DFT results

crystal  symmetry  case  functional  remark  result
bare Cu(100)  -  ordered monolayer of the phosphonic acid C6H2F5O3P (R-PO(OH)2 → RPO3H* + ½ H2, R = pentafluorophenyl), 3.94 molecules per nm², 2 per cell  BEEF-vdW on rev-vdW-DF2 geometries  not checked against measurements  SAM formation energy per molecule vs the unfunctionalized surface and gas-phase precursor (negative if exothermic) -1.63 eV; WF of the uncoated surface 4.77 eV
HCHO* → HCO* + H* on Cp-precovered Ru(0001) (1.9 Cp/nm²)  -  in-plane cell area 1.59 nm²  r2SCAN+rVV10//rev-vdW-DF2  the same calculation in rev-vdW-DF2 missed its lab check on clean surfaces' barriers; a reactant or product has no intact minimum; the clean surface's cell may differ in width  change in transition-state energy from the clean surface, with both energies relative to the gas 0.02 eV
amorphous In-Ga-Zn oxide (In:Ga:Zn = 2:1:3)  -  Zn atom (bonded to 3 O; to 4 O without the defect; 2.60 Å from the defect) at interstitial H (charge +1; as a hydroxyl; nearest metals In at 2.5 Å, Zn at 2.6 Å, In at 2.6 Å, Zn at 2.7 Å and Zn at 2.8 Å)  r2SCAN  such values missed their lab check; a learned potential made the glass  ⁶⁷Zn NQCC (C_Q) 48.5 MHz; EFG asymmetry parameter η 0.13
H₂ on Al-terminated Al₃Ta(110) with 3.6 preadsorbed N(CH₃)₂ per nm²  -  in-plane cell area 1.4 nm²  optB88-vdW//rev-vdW-DF2  the same calculation in rev-vdW-DF2 missed its lab check on clean surfaces  E_ads (negative if bound) -0.10 eV; coverage-induced change in adsorption energy from the clean surface (positive if weaker) -0.03 eV
freestanding (101)-oriented tetragonal ZrO₂ (P42/nmc) thin film with a thickness of 6 cation layers  -  indices referred to a 3.6 × 3.6 × 5.2 Å cell, clean surfaces, 2 In substituting for Zr and 1 O vacancy per 45 Å² surface cell, dopants in the top cation layer  one-shot HSE06 on r2SCAN+rVV10 orbitals and geometries  not checked against measurements  solution energy per In, taking up bixbyite In₂O₃ and giving off monoclinic ZrO₂ 0.030 eV per In
Ni(CH₂CHCH₂)₂(ads) → Ni(CH₂CHCH₂)(CH₂CCH₂)(ads) + H(ads) on Ni-terminated δ-Ni₂Si(100) (axes b < a < c)  -  -  harmonic transition-state theory on RPBE//rev-vdW-DF2  -  log10 k_fwd (s⁻¹) at 200 °C 2.2; log10 k_fwd (s⁻¹) at 300 °C 4.1; log10 k_fwd (s⁻¹) at 400 °C 5.4
hydroxylated α-Al₂O₃(0001) with a bridging OH density of 15.3 nm⁻²  -  loss peak (mostly the antisymmetric deformation of CH3 bonded to Si) in the infrared difference spectrum (after less before, reacting groups only, field normal to the surface, 20 cm-1 line width) of the step O-SiMe3* + ZnEt2 → O-ZnEt* + SiMe3Et (earlier: SiMe3(NMe2) binds at O-H and loses NMe2 as HNMe2), in-plane cell area of 1.4 nm²  r2SCAN+rVV10  such values missed their lab check in r2SCAN+rVV10; the product may have lower forms  harm. freq. 1490 1/cm
α-Ga2O3 (R-3c) with Hf on 3.12% of the Ga sites (1.3×10²¹ cm⁻³)  -  periodic array of neutral dopants, at the undoped r2SCAN lattice, no spin-orbit coupling  r2SCAN  not checked against measurements  Fermi energy measured from the bottom of the conduction band 1.244 eV
NiF₂(110) slab  -  reaction Ni* + F* + Zn(C2H5)2(g) → Ni(C2H5)* + ZnF(C2H5)(g) at a top Ni atom (originally bonded to 5 F), surface area of 1.20 nm² per cell  HSE06-D3(BJ)//r2SCAN+rVV10  not checked against measurements  ΔE of ligand uptake 1.27 eV
In-Zn-O in the amorphous phase (In:Zn at. ratio 1:2)  -  O atom (of a hydroxyl; neighbours Zn at 1.95 Å (which has 4 O), Zn at 1.97 Å (4 O), Zn at 2.03 Å (4 O); H at 1.028 Å; 1.03 Å from the defect) at interstitial H (charge +1; as a hydroxyl; nearest metals Zn at 2.3 Å, Zn at 2.4 Å, Zn at 2.6 Å, Zn at 2.6 Å and Zn at 2.6 Å)  HSE06 on r2SCAN geometries  such values missed their lab check; a learned potential made the glass  ¹⁷O QCC (C_Q) -3.40 MHz; EFG asymmetry parameter η 0.80
wet-etch step in which aqueous HF cleaves the Si-H bond on silicon (modeled as the cluster SiH(SiH₃)F-H)  -  explicit solvation by 3 further H2O, 1 mol dm⁻³ etchant, by an associative mechanism  B3LYP-D4/C-PCM  this method missed its lab check  ΔG(lower → upper point) at T = 25 °C using the barrier-determining pair from ωB97M-V 70.2 kJ mol⁻¹
Os  P63/mmc  N migration by the interstitial mechanism  PBEsol on rescaled r2SCAN geometries  the same calculation in r2SCAN missed its lab check on diffusivities; reaching this path from the most stable site may cost more  migration energy for three-dimensional diffusion excluding zero-point energy 1.62 eV; migration energy Em for three-dimensional diffusion including r2SCAN ZPE 1.57 eV
(101)-oriented alpha-cristobalite SiO₂ with 4.9 Q3 Si-OH surface sites per nm²  -  band of the rock of CH3 bonded to C (mixed with the twist of CH2 bonded to C and Zn; the higher in wavenumber of 2 such; one mode per cell) at the reacting site after the step O-SiMe3* + ZnEt2 → O-ZnEt* + SiMe3Et (earlier: SiMe3(NMe2) binds at O-H and loses NMe2 as HNMe2), in-plane cell area of 1.6 nm²  rev-vdW-DF2  not checked against measurements; the product may have lower forms  per-cell infrared absorption intensity for light polarized normal to the surface 0.1 km/mol
an extra Be atom in amorphous W2C  -  relaxed from the largest voids, mean over sites  RPBE on r2SCAN geometries  the same calculation in r2SCAN missed its lab check; a learned potential made the glass; the glass settled further at some sites; single hops understate the barrier to diffusion  lowest barrier for a single hop 1.42 eV; saddle-point solution energy of the lowest-barrier hop vs. bulk Be 1.11 eV
MgZnSe₂  No. 115  Ge atom occupying a Se lattice site, chemically ordered alloy  HSE06  the host's gap may be too narrow  (-1/0) acceptor level above the valence band 1.91 eV; (-1/0) acceptor level below the conduction band 1.03 eV
Co (cobalt metal)  No. 194  strained along the (10-10) plane normal, no lateral cell relaxation  PBEsol  past the first instability in PBEsol  volume change at 15% tensile strain 15.0 %; volume change at 18% tensile strain 18.0 %; volume change at 21% tensile strain 21.0 %; volume change at 24% tensile strain 24.0 %; volume change at 27% tensile strain 27.0 %; volume change at 30% tensile strain 30.0 %